Crystal & Symmetry & Case & Theory & Remark & Reflectivity at 589 nm [%] & Index of refraction n for 589 nm light & Optical constant k at λ = 589 nm & Index of refraction n for 193 nm light & Optical constant k at λ = 193 nm \\
\hline
orthorhombic YAsTe & #62 & sheared by +4.5% between the [001] and [100] axes & TASK & doubtful: the cells may differ in a second way, such as a distortion that only some of them made, so their differences needn't come from the stated change & 38.39 & 3.899 & 1.146 & 1.626 & 2.273 \\